Calculated properties

Crystal & Symmetry & System & Method & Remark & Top optical phonon [cm⁻¹] \\
\hline
HgPbSTe & R3m, rhombohedral & - & SevenNet-0 (machine-learned potential) & without LO-TO splitting & 193 \\
PdAg$_2$Zn$_2$ & R$\bar{3}$m, rhombohedral & - & PET-OMat-S (machine-learned potential) & without LO-TO splitting & 173 \\
CoCu$_2$ & P$\bar{3}$m1, trigonal & - & PET-OMat-S (machine-learned potential) & without LO-TO splitting & 244 \\
C$_{18}$H$_8$N$_4$O$_2$ & P2$_1$/c, monoclinic & under 4 GPa pressure & r²SCAN+D3(BJ) & without LO-TO splitting & 3258 \\